crystal  space group  system  method  remark  result  observed
zinc-blende InP  F-43m  -2.4% uniaxial strain along [110]  DFT-PBE  -  hole effective mass mh* harmonically averaged over directions 0.092 m_0; total energy per atom referenced to zero strain 4.196 meV per atom; longitudinal stress in uniaxial tension (+) or compression (−) -2.106 GPa  unstrained InP (F-43m): hole mass 0.4 m_e (298 K)
zinc-blende aluminum monophosphide  F-43m  +0.5% biaxial strain in the (001) plane  revPBE+D3  -  hole effective mass mh* harmonically averaged over directions 0.344 m_0; total energy per atom referenced to zero strain 0.420 meV per atom; mean in-plane stress σ∥ (positive = tensile) 0.625 GPa  -
Mg2SiO4  Fd-3m  -  DFT-PBE  doubtful  hole effective mass mh* harmonically averaged over directions 4.481 m_0  -
AlBN2  P3m1  -  DFT-PBEsol  -  hole effective mass mh* harmonically averaged over directions 0.829 m_0  -
InAl2N3 (indium aluminum nitride)  I-4m2  -  r2SCAN+D3(BJ)  doubtful  hole effective mass mh* harmonically averaged over directions 0.561 m_0  -
TiSiC2  P-4m2  +1% biaxial strain in the (110) plane  rSCAN  -  hole effective mass mh* harmonically averaged over directions 1.203 m_0; total energy per atom referenced to zero strain 1.376 meV per atom; mean in-plane stress σ∥ (positive = tensile) 2.035 GPa  -
wurtzite aluminium nitride  -  -2% biaxial strain in the (0001) plane  PBEsol+D3  -  hole effective mass mh* harmonically averaged over directions 0.857 m_0  -
AlIn2PAs2  I-4m2  -  DFT (LDA)  -  hole effective mass mh* harmonically averaged over directions 0.108 m_0  -
ScAgSe2  P-3m1  +1.5% biaxial strain in the (0001) plane, other dimensions held  DFT (LDA)  -  hole effective mass mh* harmonically averaged over directions 0.239 m_0  -
InBN2  P-4m2  -  DFT (r2SCAN)  -  hole effective mass mh* harmonically averaged over directions 0.351 m_0  -
Rb3KCl4 (rubidium potassium chloride)  Pm-3m  -  DFT-PBE  -  hole effective mass mh* harmonically averaged over directions 1.832 m_0; G_Hill 8.44 GPa; VRH Young's modulus 21.48 GPa; highest Gamma-point phonon wavenumber of the calculated cell 130.3 cm-1; energy of mixing ΔE_mix (reference states: KCl and RbCl, both in space group Fm-3m) 6.078 meV per atom; Poisson's ratio (Hill) 0.273  K0.25Rb0.75Cl (alloy, rock salt, Fm-3m): shear modulus 7.92 GPa (300 K, Hill average from single-crystal stiffnesses, resonance), Poisson's ratio 0.293 (300 K, Hill average from single-crystal stiffnesses, resonance)
Ag2AlInTe4 (silver aluminum indium telluride)  I-4  -  DFT-PBEsol  -  hole effective mass mh* harmonically averaged over directions 0.179 m_0; G_Hill 15.86 GPa; VRH Young's modulus 42.78 GPa; highest Gamma-point phonon wavenumber of the calculated cell 296.3 cm-1; energy of mixing ΔE_mix (reference states: AgInTe2 and AgAlTe2, both in space group I-42d) 0.655 meV per atom; Poisson's ratio (Hill) 0.348  -
K4H3I  Pm-3m  -  AM05  -  hole effective mass mh* harmonically averaged over directions 4.308 m_0; G_Hill 7.47 GPa; VRH Young's modulus 18.43 GPa; highest Gamma-point phonon wavenumber of the calculated cell 415.1 cm-1; Poisson's ratio (Hill) 0.233; polycrystalline longitudinal sound velocity 3.463 km s⁻¹  -
antifluorite dilithium oxide  -  -  DFT (LDA)  -  hole effective mass mh* harmonically averaged over directions 1.316 m_0  -
Ca2PI  R-3m  -0.8% biaxial strain in the (11-20) plane  DFT-PBEsol  -  hole effective mass mh* harmonically averaged over directions 0.656 m_0; total energy per atom referenced to zero strain 0.955 meV per atom; mean in-plane stress σ∥ (positive = tensile) -0.622 GPa  -
NaCl-type potassium iodide  -  -  r2SCAN+D4  -  hole effective mass mh* harmonically averaged over directions 1.080 m_0  -
Al2PSb  R3m  -  DFT-PBEsol  -  hole effective mass mh* harmonically averaged over directions 0.224 m_0; G_Hill 35.23 GPa; VRH Young's modulus 89.62 GPa; single-crystal elastic constant C11 117.4 GPa; single-crystal elastic constant C12 40.51 GPa  -
cubic antiperovskite Ca3NSb  -  on the lattice of Ca3NBi  DFT-PBE  -  hole effective mass mh* harmonically averaged over directions 0.171 m_0  -
defect chalcopyrite zinc selenogallate  -  -  PBE+D4  -  hole effective mass mh* harmonically averaged over directions 0.277 m_0  -
KNa2CuO2 (potassium sodium copper oxide)  I4mm  at 4 GPa  DFT (LDA)  doubtful  hole effective mass mh* harmonically averaged over directions 2.266 m_0  -
BeHgS2 (beryllium mercury sulfide)  P-4m2  -  DFT-PBE  -  hole effective mass mh* harmonically averaged over directions 0.316 m_0  -
MgGeO2  R-3m  on the lattice of MgGeN2  DFT-PBEsol  -  hole effective mass mh* harmonically averaged over directions 0.515 m_0  -
dilithium cyanamide (Li2CN2)  I4/mmm  at 3 GPa  PW91  -  hole effective mass mh* harmonically averaged over directions 1.101 m_0  -
AlBP2  P-4m2  on the lattice of GaBP2  DFT (LDA)  -  hole effective mass mh* harmonically averaged over directions 0.318 m_0  -
zinc-blende CdS  F-43m  -2.4% biaxial strain in the (001) plane  DFT-PBEsol  -  hole effective mass mh* harmonically averaged over directions 0.258 m_0; G_Hill 16.61 GPa; VRH Young's modulus 45.91 GPa; total energy per atom referenced to zero strain 4.511 meV per atom; mean in-plane stress σ∥ (positive = tensile) -1.172 GPa  unstrained CdS (P63mc): hole mass 0.8 m_e (300 K), shear modulus 15 GPa, Young's modulus 45 GPa
wurtzite CdSe  P63mc  at 2 GPa  DFT-PBEsol  -  hole effective mass mh* harmonically averaged over directions 0.174 m_0; G_Hill 13.19 GPa; VRH Young's modulus 36.91 GPa; single-crystal elastic constant C11 79.43 GPa; single-crystal elastic constant C12 55.21 GPa  CdSe (P63mc) at ambient pressure: hole mass 0.6 m_e, shear modulus 15 GPa (polycrystal, 298 K), Young's modulus 41 GPa (polycrystal, 298 K); CdSe (hexagonal, P63mc) at ambient pressure: C11 74.1 GPa (single crystal, constant electric field); CdSe (hexagonal, point group 6mm, P63mc) at ambient pressure: C12 45.2 GPa (single crystal)
rock-salt burnt lime  Fm-3m  +1.6% uniaxial strain along [111]  DFT (LDA)  -  hole effective mass mh* harmonically averaged over directions 0.824 m_0  -
antifluorite Li2Te  Fm-3m  -  PBEsol+D3  -  hole effective mass mh* harmonically averaged over directions 0.451 m_0  -
rock-salt calcium monosulfide  Fm-3m  +2.4% uniaxial strain along [001]  DFT-PBE  -  hole effective mass mh* harmonically averaged over directions 0.503 m_0; total energy per atom referenced to zero strain 4.505 meV per atom; longitudinal stress in uniaxial tension (+) or compression (−) 2.481 GPa  -
InAlP2  P-4m2  +0.8% biaxial strain in the (100) plane  PBE+D3(BJ)  -  hole effective mass mh* harmonically averaged over directions 0.260 m_0; total energy per atom referenced to zero strain 1.367 meV per atom; mean in-plane stress σ∥ (positive = tensile) 1.174 GPa  -
GaAl2P3 (gallium aluminum phosphide)  I-4m2  +1.6% uniaxial strain along [001]  WC  -  hole effective mass mh* harmonically averaged over directions 0.300 m_0  -
MgBeSe2  P3m1  -  DFT-PBEsol  -  hole effective mass mh* harmonically averaged over directions 0.529 m_0; G_Hill 23.17 GPa; VRH Young's modulus 61.37 GPa; single-crystal elastic constant C11 88.50 GPa; single-crystal elastic constant C12 39.44 GPa  -